DFT results

Formula	System	Functional	Remark	Result
gaseous HfCpBr	name: bromo(cyclopentadienyl)hafnium	r2SCAN-D4//ωB97X-D3(BJ)	not checked against measurements	anion vertical detachment energy 0.74 eV
gaseous MoCp(NO)	name: (cyclopentadienyl)(nitrosyl)molybdenum	ωB97M-V//ωB97X-D3(BJ)	not checked against measurements; spin-contaminated	anion vertical detachment energy 1.60 eV
gaseous CrO	name: chromium monoxide	B2GP-PLYP-D3(BJ)//ωB97X-D3(BJ)	not checked against measurements; a ground state's spin is unsure; spin-contaminated	anion vertical detachment energy 1.78 eV
gaseous TeH(iPr)	name: hydrido(isopropyl)tellurium	ωB97M-V//ωB97X-D3(BJ)	not checked against measurements; spin-contaminated	E(neutral) − E(anion) at the optimised anion geometry (weakly bound fragments) 2.12 eV